FeRhPd$_{2}$ (P4mm) was studied in DFT (r2SCAN), where its unscreened plasma energy of free electrons equals 6.07 eV, its least unscreened plasma energy over polarisations equals 4.74 eV, its lowest plasmon equals 8.35 eV, its plasmonic quality −ε1/ε2 at 633 nm equals 0.44, its sunlight absorbed by an opaque piece equals 30 % and its daylight through a 10 nm film equals 18 %.
La$_{2}$Ni$_{3}$InGe$_{4}$ (P$\bar{4}$m2) was studied in DFT (r2SCAN), where its absorption of a small sphere in water (400 to 700 nm) equals 15 μm²/μm³ and its absorption of a small sphere in water (700 to 1350 nm) equals 6.9 μm²/μm³.
Within r2SCAN+rVV10, BaLa$_{2}$CuS$_{4}$ (Cmcm) is found to have a colour CIELAB (L*) of 50, a colour CIELAB (a*) of 0.00, a colour CIELAB (b*) of -10 and a colour CIELAB (C*) of 10.
Within DFT (r2SCAN), Ba$_{3}$Cu$_{2}$Zn$_{2}$P$_{4}$ (P$\bar{3}$m1) is found to have a formation energy of -0.85 eV per atom.